{"compound": "third transition state for V–O bond cleavage in VO(OH)₂-OVO(OH)₂ (V₂O₅ cluster model) by HCl in water", "system": "3 further explicit waters, etchant at 1 mol/L, its parts already together, a path on which the metal first binds the new group; at this point: V-O breaks", "method": "ωB97M-V/SMD//B3LYP-D4", "V-O Wiberg bond order (bond to the leaving group)": 0.07, "intrinsic atomic orbital partial charge on the central vanadium atom [e]": 1.33, "IAO partial charge of the leaving oxygen atom [e]": -0.77}